{"formula": "SrLaPd4As4(010) slab", "sg": "C2/m", "case": "film 6.5 angstroms in thickness", "xc": "DFT-PBEsol", "density of electronic states g(E) within roughly 0.2 eV on either side of the Fermi level [states/eV per atom]": 0.513}
{"formula": "Co2Al3", "sg": "C2/m", "xc": "DFT-PBEsol", "density of electronic states g(E) within roughly 0.2 eV on either side of the Fermi level [states/eV per atom]": 0.533}
{"formula": "LiAuSn", "case": "(10-10) slab, thickness ~8 Å, Sb replacing the outermost Sn atoms", "xc": "DFT-PBE", "density of electronic states g(E) within roughly 0.2 eV on either side of the Fermi level [states/eV per atom]": 0.265}
{"formula": "MgAl", "sg": "R-3m", "xc": "DFT-PBE", "density of electronic states g(E) within roughly 0.2 eV on either side of the Fermi level [states/eV per atom]": 0.415, "average band velocity magnitude at EF [10⁵ m/s]": 11.81}
{"formula": "MgCd", "sg": "Pmma", "case": "(110) surface, 5.5 Å film", "xc": "DFT-PBE", "remark": "doubtful", "density of electronic states g(E) within roughly 0.2 eV on either side of the Fermi level [states/eV per atom]": 0.418}
{"formula": "Ni3Sn(100) slab", "sg": "Pmmn", "case": "film 10.5 angstroms in thickness", "xc": "DFT-PBEsol", "remark": "doubtful", "density of electronic states g(E) within roughly 0.2 eV on either side of the Fermi level [states/eV per atom]": 0.934}
{"formula": "Ni3Sb", "sg": "Pmmn", "case": "(100) surface, 6.4 Å film", "xc": "vdW-DF2", "remark": "doubtful", "density of electronic states g(E) within roughly 0.2 eV on either side of the Fermi level [states/eV per atom]": 0.944}
{"formula": "C54 TiGe2(001) slab", "case": "film 8.7 angstroms in thickness", "xc": "DFT-PBE", "density of electronic states g(E) within roughly 0.2 eV on either side of the Fermi level [states/eV per atom]": 0.945}
{"formula": "Zr2CN(110) slab", "sg": "P4/mmm", "case": "film 4.6 angstroms in thickness", "xc": "DFT (LDA)", "density of electronic states g(E) within roughly 0.2 eV on either side of the Fermi level [states/eV per atom]": 0.355}
{"formula": "VW3(010) slab", "sg": "Cmmm", "case": "film 11.1 angstroms in thickness", "xc": "DFT-r2SCAN", "density of electronic states g(E) within roughly 0.2 eV on either side of the Fermi level [states/eV per atom]": 0.705}
{"formula": "CoAg", "sg": "P-6m2", "case": "(11-20) surface, 6.8 Å film", "xc": "DFT (LDA)", "density of electronic states g(E) within roughly 0.2 eV on either side of the Fermi level [states/eV per atom]": 1.248, "spin polarization around the Fermi energy [%]": -75.26, "highest spin magnetic moment among all atomic sites [μ_B]": 1.768}
{"formula": "Pt2Ni3Cu(001) slab", "sg": "P2/m", "case": "film 12.5 angstroms in thickness", "xc": "DFT (LDA)", "density of electronic states g(E) within roughly 0.2 eV on either side of the Fermi level [states/eV per atom]": 1.772}